Computed values

Calculations on the (0001) surface of Li2NiO2 (P-3m1) (4.9 Å film) with DFT-PBEsol yield a maximum atom-resolved spin moment of 1.506 μB.
Calculations on a thin (100)-oriented layer of FeIr2Pt (≈8-Å-thick layer) with DFT-HSE06 (remark: doubtful) yield a work function of 5.08 eV.
With r2SCAN+SOC, we obtain for V5Ga3(100) surface (I-4m2, #119) (d_slab = 7.3 Å) a work function of 4.44 eV.
Calculations on bismuth on the arsenic site (Bi_As) in CaIn2As2O7 (R32, #155) (site fraction 1/6) with DFT-r2SCAN yield a substitution energy E_sub of 0.18 eV.
With r2SCAN+SOC, we obtain for Rb2KAs(0001) surface (P63/mmc, #194) (d_slab = 10.7 Å) (remark: doubtful: it includes the strain energy of another functional's geometry) a surface energy γ of 0.18 J m⁻².
Calculations on Co substituting for Pt (next to 5 Pt, 8 Sc and 1 Zn) in Sc5Pt4Zn (P4/mmm) (1 in 16) with DFT-r2SCAN yield a length of lattice vector a of 3.339 angstrom, a c-axis lattice parameter of 15.93 angstrom, a ⟨d⟩ from the doped site to its 14 NNs of 3.016 angstrom and a relative change in mean atomic volume of -0.337 %.
With DFT-HSE06, we obtain for TaV5W4(101) surface (P4/mmm, #123) (d_slab = 9.0 Å) a mean density of states in a window of roughly ±0.2 eV centred on EF of 0.631 states/eV per atom.
With DFT-HSE06, we obtain for a neutral missing sulfur atom (v_S) in a sheet of In2S2Se (35-atom cell, chemical potentials of the pure elements) (remark: doubtful: it includes the strain energy of another functional's geometry) a defect formation enthalpy ΔHf of 2.01 eV.